Simulation summary

[HSE06] MgCd2ZnTe4 [I-4], (001) surface, ending in half a plane of CdZn over 2 Te, from the bulk band edges: ionization potential = 6.08 eV
[r²SCAN+rVV10] InAgSeS(110) surface [I212121, orthorhombic], S termination above AgIn, from the bulk band edges: ionization potential = 5.81 eV
[HSE06] InSiS3 [P-31m], (2-1-15) surface, ending in 3 S (out of In2S6) over Si, In2S3 (out of In2S6) and Si, from the bulk band edges: ionization potential = 6.65 eV
[r2SCAN] NaGaH3BP2O10 [C2/c], (10-1) surface, ending in half a plane of O over P, HO, O, half a plane of O and O, from the bulk band edges: ionization potential = 10.36 eV
[HSE06] Bi2LaBaS6(010) surface [P21/c, monoclinic], BaS termination above BaS, from the bulk band edges: ionization potential = 4.35 eV
[r2SCAN] Cr2FeSe4(100) surface [C2/m, monoclinic], Cr termination above Se, from the bulk band edges: ionization potential = 6.04 eV
[r2SCAN] cubic scandium sesquioxide(111) surface, 3 O termination above 3 O and 3 O, from the bulk band edges: ionization potential = 6.75 eV
[r2SCAN] lithium niobite(01-111) surface [R3m, rhombohedral], O termination above Nb, from the bulk band edges: ionization potential = 3.27 eV
[HSE06] sodium biselenate(10-2) surface [P21/c, monoclinic], a half layer of O termination above H, from the bulk band edges: ionization potential = 9.33 eV
[r2SCAN] Sn2Ag3Ge3P6(211) surface [I-43m, cubic], Ag termination above 2 Sn, from the bulk band edges: ionization potential = 5.05 eV
[HSE06] ZrCa6Se8(210) surface [Fm-3m, cubic], Se termination above Ca4Se2, from the bulk band edges: ionization potential = 5.34 eV
[HSE06] Al2Ba3As4(101) surface [Pnma, orthorhombic], 2 Ba termination above BaAs, from the bulk band edges: ionization potential = 3.01 eV